Simulation summary

Calculations on a (111) slab of vanadium (~8 Å thick, outermost V replaced by W) with rVV10+SOC yield a DOS near EF (about ±0.2 eV) of 1.105 states/eV per atom.

Calculations on the (110) surface of Pd8ZnIn2 [C2/m] (11.7 Å film) with TM yield a DOS near EF (about ±0.2 eV) of 0.449 states/eV per atom.